First-principles data

r²SCAN gives Au7In2Ge2 in C2/m, #12 a states at Fermi level with spin-orbit coupling of 0.30 per eV per atom.
r²SCAN predicts that Ag2Au2Sn in P4/mbm, #127 has a states at Fermi level with spin-orbit coupling of 0.30 per eV per atom.
r²SCAN predicts that YPt8Sb2 in C2/m, #12 has a states at Fermi level with spin-orbit coupling of 0.47 per eV per atom.
r²SCAN gives Y3PtGa3Si2 in P-62m, #189 a states at Fermi level with spin-orbit coupling of 0.42 per eV per atom.
r2SCAN+rVV10 gives RbCoCrTe3 in P21/m a states at Fermi level with spin-orbit coupling of 0.30 per eV per atom.
r²SCAN gives Ti4Ir7Si6 in Im-3m a states at Fermi level with spin-orbit coupling of 0.29 per eV per atom and a cohesive energy with spin-orbit coupling of 6.27 eV/atom.
r²SCAN gives Sr4Au3Ge in Pmm2 a states at Fermi level with spin-orbit coupling of 0.72 per eV per atom.
r²SCAN gives TiNb14Sn in P4/mmm, #123 a states at Fermi level with spin-orbit coupling of 1.18 per eV per atom.
r²SCAN predicts that HfZrZn2Al in Amm2, #38 has a states at Fermi level with spin-orbit coupling of 0.41 per eV per atom and a cohesive energy with spin-orbit coupling of 4.01 eV/atom.
r²SCAN gives RhIr2Zn in C2/m, #12 a states at Fermi level with spin-orbit coupling of 0.92 per eV per atom and a cohesive energy with spin-orbit coupling of 5.02 eV/atom.
r2SCAN+rVV10 gives Ta2CSe2 in R-3m, #166 a states at Fermi level with spin-orbit coupling of 0.18 per eV per atom.
r²SCAN gives Sr3Pt4Si2 in C2/m a states at Fermi level with spin-orbit coupling of 0.34 per eV per atom.
r2SCAN+rVV10 predicts that SrPd3Bi3 in P63/m, #176 has a states at Fermi level with spin-orbit coupling of 0.52 per eV per atom.
r²SCAN predicts that La2NiIrGa in P4/nmm has a states at Fermi level with spin-orbit coupling of 0.69 per eV per atom.
r²SCAN predicts that Np2Tc3Ge4 in P21/c, #14 has a states at Fermi level with spin-orbit coupling of 0.64 per eV per atom.
r²SCAN gives Ta3Pd in Cmmm, #65 a states at Fermi level with spin-orbit coupling of 0.94 per eV per atom.